Calculated properties

We ran HSE06 hybrid DFT on chromium at the silicon position (Cr<sub>Si</sub>) in beta-trisilicon tetranitride (charge 0, spin 1, about Cs symmetry, nucleus: N with 2 Si at 1.73 Å and 1 Cr at 1.83 Å, 1.83 Å from the atom with the most spin) and found that its ¹⁴N principal hyperfine coupling constant (smallest in magnitude) is -4.76 MHz, its principal component of A(¹⁴N) with the second-largest magnitude is -5.67 MHz, its principal ¹⁴N hyperfine coupling constant of largest magnitude is -6.93 MHz and its core spin-polarisation contribution to the ¹⁴N Fermi contact term is 0.08 MHz.